{"compound": "tetragonal intermetallic RuCoNiAl(100) surface", "space_group": "I-4m2, No. 119", "system": "thickness t = 5.4 Å", "method": "HSE", "remark": "doubtful: it includes the strain energy of another functional's geometry", "surface energy [J/m²]": 2.1}
{"compound": "trigonal intermetallic MgSc3In2(10-10) surface", "space_group": "P-3m1, No. 164", "system": "thickness t = 4.3 Å", "method": "HISS", "remark": "doubtful: it includes the strain energy of another functional's geometry", "surface energy [J/m²]": 1.3}
{"compound": "monoclinic La3NOS2(100) surface", "space_group": "C2/m, No. 12", "system": "thickness t = 7.8 Å", "method": "GGA-PBEsol", "surface energy [J/m²]": 1.3}
{"compound": "SrPtGe", "space_group": "P213", "system": "(001) surface, 13.2 Å film", "method": "GGA-PBEsol", "surface energy [J/m²]": 1.1}
{"compound": "hexagonal intermetallic Ni5Cu(11-20) surface", "space_group": "P-6m2, No. 187", "system": "thickness t = 3.7 Å", "method": "GGA-PBEsol", "surface energy [J/m²]": 2.5}
{"compound": "hexagonal intermetallic Sc3RhIn3Sn2(10-10) surface", "space_group": "P-62m, No. 189", "system": "thickness t = 19.0 Å", "method": "HSE", "remark": "doubtful: it includes the strain energy of another functional's geometry", "surface energy [J/m²]": 0.8}
{"compound": "tetragonal intermetallic Ba4AgIn(101) surface", "space_group": "P4/mmm, No. 123", "system": "thickness t = 7.9 Å", "method": "SOGGA", "remark": "doubtful: it includes the strain energy of another functional's geometry", "surface energy [J/m²]": 0.4}
{"compound": "Pb2SnSe3", "space_group": "Cmmm", "system": "(100) surface, 9.1 Å film", "method": "SCAN+rVV10", "remark": "doubtful: it includes the strain energy of another functional's geometry", "surface energy [J/m²]": 0.3}
{"compound": "monoclinic intermetallic TiTa2W4(001) surface", "space_group": "C2/m, No. 12", "system": "thickness t = 14.2 Å", "method": "optPBE-vdW", "remark": "doubtful: it includes the strain energy of another functional's geometry", "surface energy [J/m²]": 3.4}
{"compound": "tetragonal intermetallic LaCu2GaSn(100) surface", "space_group": "P4/nmm, No. 129", "system": "thickness t = 10.9 Å", "method": "HISS", "remark": "doubtful: it includes the strain energy of another functional's geometry", "surface energy [J/m²]": 1.3}
{"compound": "orthorhombic calcium peroxide (CaO2)", "space_group": "Pna2_1, No. 33", "system": "(010) slab, thickness t = 3.6 Å", "method": "r²SCAN", "surface energy [J/m²]": 1.1}
{"compound": "cubic intermetallic ScHfIrPd(110) surface", "space_group": "F-43m, No. 216", "system": "thickness t = 9.2 Å", "method": "vdW-DF-C09", "remark": "doubtful: it includes the strain energy of another functional's geometry", "surface energy [J/m²]": 1.9}
{"compound": "rhombohedral HgZnS2 (mercury zinc sulfide)", "space_group": "R3m, No. 160", "system": "(11-20) slab, thickness t = 4.0 Å", "method": "SevenNet-0 (machine-learned potential)", "surface energy [J/m²]": 0.2}
{"compound": "tetragonal NpPd2Ge2 (neptunium palladium germanide)", "space_group": "I4/mmm, No. 139", "system": "(100) slab, thickness t = 8.2 Å", "method": "HISS", "remark": "doubtful: it includes the strain energy of another functional's geometry", "surface energy [J/m²]": 1.3}
{"compound": "monoclinic intermetallic Zr4PtZn(100) surface", "space_group": "C2/m, No. 12", "system": "thickness t = 21.7 Å", "method": "r²SCAN", "remark": "doubtful: it includes the strain energy of another functional's geometry", "surface energy [J/m²]": 2.2}
{"compound": "orthorhombic strontium selenate (SrSeO4)", "space_group": "Cmcm, No. 63", "system": "(100) slab, thickness t = 11.2 Å", "method": "r2SCAN+D3(BJ)-ATM", "surface energy [J/m²]": 0.4}